Simulation summary

rev-vdW-DF2 run on reaction Si2H6* → 2 SiH3* on Ru(10-15) precovered with 2.4 Me-amd per nm², 1.69 nm² cell, Me-amd: N,N'-dimethylacetamidinate (remark: this method missed its lab check on clean surfaces' barriers; an adsorbed state may be short-lived; the barrier may be far too high, as the path may not begin at the reactant's lowest pose; only an estimate, as no saddle converged) finished: activation energy of the reverse reaction from the separately adsorbed products = 1.24 eV
rev-vdW-DF2 run on SiH2I2* → SiHI2* + H* on Co/Si-terminated CoSi(100) with 0.6 iPr-dad per nm², 1.56 nm² cell, iPr-dad: 1,4-diisopropyl-1,4-diazabutadiene (remark: this method missed its lab check on clean surfaces' barriers; an adsorbed state may be short-lived) finished: activation energy of the reverse reaction from the separately adsorbed products = 0.60 eV